Calculated properties

With RPBE-D3//r²SCAN+rVV10, we obtain for Me3In on the clean (101̄0) face of GaN (coverage 1.01 per nm², reacted: split into InCH3 (on Ga and N), CH3 (on N) and CH3 (on Ga), 2 In-C bonds opened) (remark: not checked against measurements; other products may be lower) a reactive adsorption energy from the gas (negative if exothermic) of -3.17 eV.
With DFT-r2SCAN, we obtain for an In atom (bonded to 6 O; 3.37 Å from the defect) at interstitial H (charge -1; as H on metal; nearest metals Zn at 1.7 Å, In at 1.8 Å, Zn at 3.0 Å, In at 3.2 Å and In at 3.3 Å) in amorphous In-Zn oxide (In:Zn = 2:1) (remark: such values missed their lab check, which had only other elements; a learned potential made the glass; usually not the lowest form at this charge) a quadrupole coupling C_Q of ¹¹⁵In of 199 MHz and a field-gradient asymmetry η of 0.70.
With r²SCAN+rVV10, we obtain for the band of the O-H stretch of OH bonded to Si (9 modes per cell) on OH-functionalized Si(111) surface with one group bonded to each top-layer Si (cell area 1.2 nm²) (remark: an idealized termination) a mean length of the stretching bonds of 0.964 Å and a Cartesian force constant between the bond's two atoms (along the bond) of 48.8 eV/Å².
Calculations on the etch step *RuF3 + *F → RuF4(g) (the Ru is an adatom, and takes F from the terrace) on F-covered Ru(0001) (4.0 F atoms per nm² on the terrace) (1.01 nm² surface cell) with rev-vdW-DF2//r²SCAN+rVV10 (remark: not checked against measurements; a higher saddle may lie on the way; a structure isn't fully relaxed; its electronic state is in doubt) yield an activation barrier of 0.64 eV and a reverse barrier (from the adsorbed products) of 0.10 eV.
With transition-state theory on rev-vdW-DF2//r²SCAN+rVV10, we obtain for the reaction O-H* + PH2(tBu) → O-PH(tBu)* + H2 (PH2(tBu) = (tert-butyl)phosphine) on methylated amorphous SiO2 (a model of SiOCH), with 2.8 Si-CH3 and 1.4 OH per nm² (1.45 nm² cell, gas at 10 Pa) (remark: this method missed its lab check on sticking probabilities; one patch of a glass that a learned potential made; the slab may have a lower form; with estimated vibrations) a log10 of the net rate per site in s⁻¹, ignoring competing reactions (150 °C) of -26.6, a log10 of the net rate per site in s⁻¹, ignoring competing reactions (250 °C) of -21.8, a log10 of the net rate per site in s⁻¹, ignoring competing reactions (350 °C) of -18.5 and a log10 of the net rate per site in s⁻¹, ignoring competing reactions (450 °C) of -16.1.
With CCSD(T)//ωB97X-D3(BJ), we obtain for the gas-phase dissociative ionization e⁻ + HNMe2 → NMe2⁺ + H + 2 e⁻ (parent molecule: dimethylamine) (remark: a ground state's spin is unsure; the ion is taken intact, though it has a lower isomer) a thermochemical threshold energy at 0 K of 12.90 eV.
Calculations on O-vacancy defect near the interface of an amorphous ZrO₂ film on amorphous SiO₂ (at a depth of 2.7 Å in amorphous ZrO₂ from interface 1, 3-fold coordinated by Zr) with DFT-HSE06 (remark: one site in one model; the glass itself may hold the carrier; includes a wider rearrangement of the stack; not converged with the cell's size; this method missed its lab check) yield a transition level above valence band of amorphous ZrO2 (+1/0) of 4.66 eV, a transition level below conduction band of amorphous ZrO2 (+1/0) of 0.40 eV, a transition level above valence band of amorphous SiO2 (+1/0) of 5.39 eV and a transition level below conduction band of amorphous SiO2 (+1/0) of 2.08 eV.
Calculations on dimethylbis(methylcyclopentadienyl)hafnium adsorbed on a full inhibitor layer of acetic acid (bound by AcOH + OH* → C2H3O2* + H2O; 6.7 per nm²), less one molecule per cell, on non-crystalline HfO₂ with 6.7 surface OH groups per square nanometer (1.19 nm² supercell) with r²SCAN+rVV10 (remark: one patch of a glass that a learned potential made) yield a shortest distance from the molecule's H to an inhibitor's H of 2.01 Å, a height of the precursor's Hf above the undisturbed layer's top heavy atom of 2.2 Å and a net Bader charge of the adsorbed molecule of 0.01 e.